Computed values

Formula  Space group  Case  Method  ¹⁷O HFC principal value Aii (lowest in magnitude) [MHz]  ¹⁷O A-tensor eigenvalue of intermediate magnitude [MHz]  Largest-magnitude principal value of the ¹⁷O hyperfine tensor [MHz]  Core-polarisation term of the isotropic ¹⁷O HFCC [MHz]
InGaZnO4  P2/m  Al on Ga's site next to interstitial F, Ga and Zn ordered in rows, charge +2, spin 3/2, about C1 symmetry, nucleus: O with 1 Ga at 1.91 Å and 2 Zn at 2.04 Å, 5.87 Å from the atom with the most spin  HSE  18.9  18.9  -90.2  31.4